formula; case; functional; remark; shift of the vacuum level from the unmodified surface, relative to the potential deep in the slab [eV]
initially bare m-ZrO2(-111) after substitution of 6.8 O/nm² by 2 Br per O removed; 1.33 nm² cell; r2SCAN+rVV10; a rebuilt layer, which a real surface needn't reach; 1.70